When the reaction Mg-O + H2O → Mg-OH + H-O of one molecule with one Mg-O bond in amorphous CaMgSi<sub>2</sub>O<sub>6</sub> network (at one 2.02 Å bond picked for a low transition state and for a low product, with the attacked Mg bonded to 5 O, and the leaving O to 1 Si, 1 Mg and 1 Ca at angles of 88° and 118° to the bond) is calculated with r2SCAN+rVV10 (remark: this method missed its lab check on reaction energies; a learned potential made the glass; other bonds change too; the search is unsure in glasses with a metal; the attacked bond doesn't fully break; includes a lasting rearrangement of the glass), the E(product) − E(empty glass) − E(free molecule) is -1.21 eV. We ran LAK on r2SCAN geometries on an O atom (neighbours Zn at 1.84 Å (which has 3 O), Zn at 1.97 Å (4 O), In at 2.00 Å (4 O); 3.33 Å from the defect) at an O vacancy (charge +1; the missing O was bonded to 1 In, 1 Ga and 2 Zn; nearest metals In at 1.8 Å, Zn at 2.2 Å, Zn at 2.6 Å, Ga at 3.0 Å and Ga at 3.6 Å) in amorphous In-Ga-Zn oxide (In:Ga:Zn = 3:1:2) (remark: not checked against measurements; a learned potential made the glass; this form is never the stable one in HSE06) and found that its contact hyperfine parameter for O-17 is -23.4 MHz, its ¹⁷O hyperfine principal value (smallest in magnitude) is -14.0 MHz, its principal ¹⁷O HFCC (middle in magnitude) is -14.3 MHz and its ¹⁷O hyperfine coupling A<sub>zz</sub> (largest-magnitude principal value) is -41.9 MHz. When the gas-phase reaction Rh(Me-amd)(C2H4)2 + NH3 → Rh(NH2)(C2H4)2 + HMe-amd (Me-amd: N,N'-dimethylacetamidinato) is calculated with transition-state theory on ωB97M(2)//PBE0-D3(BJ) (remark: not checked against measurements; the saddle lies below the separated products; the barrier from the reactants' complex may be much higher), the log10(k<sub>obs</sub>/s⁻¹) under pseudo-first-order conditions, 100 Pa co-reactant, 200 °C is -7.3, the log10(k<sub>obs</sub>/s⁻¹) under pseudo-first-order conditions, 100 Pa co-reactant, 300 °C is -4.5 and the log10(k<sub>obs</sub>/s⁻¹) under pseudo-first-order conditions, 100 Pa co-reactant, 400 °C is -2.5. When NH<sub>3</sub> on NH-precovered Ir(111) (7.8 NH/nm²) (supercell area of 1.03 nm²) is calculated with r2SCAN+rVV10//rev-vdW-DF2 (remark: the same calculation in rev-vdW-DF2 missed its lab check on clean surfaces), the surface binding energy of the adsorbate, E<sub>b</sub> (negative if bound) is -0.87 eV and the change in E<sub>ads</sub> with respect to the pristine surface (positive = less strongly bound) is 0.61 eV. When wurtzite-type AlN with magnesium substituted on 16.7% and titanium on 16.7% of the cation sites ((0001) film, biaxial strain ε = -2%, one quasi-random cation arrangement in an Al<sub>32</sub>Mg<sub>8</sub>Ti<sub>8</sub>N<sub>48</sub> cell) is calculated with r2SCAN+rVV10, the average volume per cation is 21.49 Å^3, the c/a is 1.631, the u<sub>avg</sub> (wurtzite internal parameter) is 0.3789 and the mean in-plane stress (tensile positive) is -7.8 GPa. We ran ωB97M-V//PBE0-D3(BJ) on the gas-phase reaction SiH3(NMe2) → SiH4 + MeN=CH2 (remark: not checked against measurements) and found that its H<sub>TS</sub> − H<sub>reactants</sub> at 298 K, single step is 327.4 kJ mol⁻¹, its G<sub>TS</sub> − G<sub>reactants</sub> at 298 K and 1 bar, single step is 328 kJ mol⁻¹, its G<sub>TS</sub> − G<sub>reactants</sub> at 500 K and 1 bar, single step is 329 kJ mol⁻¹ and its G<sub>TS</sub> − G<sub>reactants</sub> at 700 K and 1 bar, single step is 330 kJ mol⁻¹. We ran RPBE on r2SCAN geometries on vacancy-mediated tin diffusion in dititanium nitride (P4<sub>2</sub>/mnm) (substituting for Ti, as a complex with a vacant Ti site) (remark: the same calculation in r2SCAN missed its lab check) and found that its Q at fixed vacancy concentration is 0.91 eV. When silicon(211) (Fd-3m) (18.9 Å slab, a cut that shares one atomic plane's atoms between the two sides, reconstructed in a cell of 3.85 × 18.84 Å) is calculated with r2SCAN meta-GGA (remark: may depend on the slab's thickness; the slab may have begun to change phase, so it may depend on the thickness; may be a surface state), the ionisation potential (vacuum level minus highest occupied level) is 4.92 eV. We ran ωB97X-D3(BJ) on gaseous hfac (name: the neutral radical of the hexafluoroacetylacetonato ligand) and found that its C-O bond distance is 1.212 Å, its r<sub>min</sub>(C–C bond) is 1.459 Å, its greatest internuclear distance between two C atoms bonded to each other is 1.556 Å, its C-H bond distance is 1.094 Å, its length of the shortest C-F bond is 1.331 Å and its longest C-F bond is 1.342 Å. When a surface O atom (bonded to Si, and to C of the adsorbate; 2.3 Å below the adsorbate-free surface's top heavy atom) beside reacted C2H2 (inserted into a surface Si-O bond) on amorphous SiO2 with 4.1 OH per nm² (coverage 0.69 per nm²) is calculated with HSE06 ΔSCF on r2SCAN+rVV10 geometries (remark: its lab check passed, but had no case like this; one small patch, and a learned potential made the glass; the surface is metastable, as it has a lower form; other products may be lower), the O 1s XPS peak position on a binding-energy scale zeroed at the adsorbate-free surface's vacuum level and calibrated with one measured line is 538.68 eV and the O 1s core-level shift with respect to the substrate line is 0.51 eV. We ran HSE06 on r2SCAN geometries on the twin lamella three spacings thick on (111) in AlAs (F-43m) (both faces together, repeated every 59 Å) (remark: not checked against measurements; a shift away from the gap comes only from the repetition) and found that its calculated BGN is -0.013 eV, its valence band maximum relative to that of the perfect crystal is 0.020 eV and its conduction-band-edge shift with respect to the defect-free crystal, ΔE<sub>CBM</sub> is 0.032 eV. We ran r2SCAN+rVV10 on wurtzite-type GaN with magnesium substituted on 33.3% and niobium on 16.7% of the cation sites (zero external stress, single Ga<sub>24</sub>Mg<sub>16</sub>Nb<sub>8</sub>N<sub>48</sub> SQS cell, concerted ferroelectric switching via layered hexagonal geometry) (remark: not checked against measurements) and found that its ΔE<sub>sw</sub> (switching barrier) is 116.2 meV per formula unit, its reaction energy of polarization switching, E<sub>final</sub> − E<sub>initial</sub>, without dopant rearrangement is -6.6 meV per formula unit and its c-axis spontaneous polarization, half the polarization change on switching is 117.9 μC/cm2.